Computed values

v2-sregTM run on SnZr2MoS8 (C2/m) finished: density of states within about 0.4 eV of the Fermi energy = 0.392 states/eV per atom